{"compound": "trigonal B2NP", "space_group": "#156", "system": "(11-20) slab, 7.2 Å thick film", "method": "PBE", "computed band gap [eV]": 0.99}
{"compound": "orthorhombic WMoO6", "space_group": "#31", "method": "LDA", "remark": "doubtful: it includes the strain energy of another functional's geometry", "E_form [eV/atom]": -2.33}